Computed values

DFT (PBE) predicts that FeAsP (P41212) has an a-axis lattice constant of 5.424 angstrom and a lattice parameter c of 13.17 angstrom.
DFT-LDA gives HfSn3S2Se6 (P3m1) ((0001) plane strained biaxially by +0.8%) a mean atomic volume of 24.1 Å³ per atom.
DFT (PBE) predicts that Ti4Mo4C5 (Cm) ((010) plane strained biaxially by +2%) has an a-axis lattice constant of 10.62 angstrom, a lattice constant b of 6.019 angstrom, a lattice parameter c of 6.171 angstrom, a mass density of 6.523 g cm⁻³, a mean nearest-neighbor separation of 2.103 angstrom and a min. C–1NN distance of 2.076 angstrom.
DFT (PBE) gives Sr2HfTiO6 (I4/m) a mean atomic volume of 13.1 Å³ per atom.
DFT (PBE) predicts that VWN2 (P4/mmm) (keeping the TiWN2 lattice) has a magnetization M of 0.23 μB per atom.
DFT (PBE) predicts that PbCaTi2O6 (P4/mmm) has a calculated min. direct gap of 2.055 eV.
DFT-LDA predicts that Ti4VN5 (R-3m) ((11-20) plane strained biaxially by +2.25%) has a D(E) averaged from about 0.2 eV below to about 0.2 eV above E_F of 0.495 states/eV per atom.
In the lab, Ni2Si (orthorhombic, Pnma) shows a formation enthalpy of -34.1 kcal/mol (298 K). DFT (PBE) predicts that Ni2Si (Fm-3m) has a heat of formation of -0.40 eV/atom.
DFT (PBEsol) predicts that PdPtSe2 (P-3m1) has a D(E) averaged from about 0.2 eV below to about 0.2 eV above E_F of 0.509 states/eV per atom, a G_VRH of 9.79 GPa, a polycrystalline Young's modulus (Hill) of 28.69 GPa, a single-crystal elastic constant C11 of 152.5 GPa, a single-crystal elastic constant C12 of 140.1 GPa and a single-crystal elastic constant C13 of 112.7 GPa.
DFT-LDA gives Ta3NbO10 (Pm) (+2.4% biaxial strain in the (001) plane) a mean atomic volume of 17.4 Å³ per atom.
HSE06@PBE gives CsLuC2O6 (C2/c) (+2% uniaxial deformation along [100], cell otherwise fixed) a calculated band gap E_g of 6.52 eV.
DFT (PBEsol) predicts that Ca2LaNbO6 (Fm-3m) has a heat of formation of -2.78 eV/atom.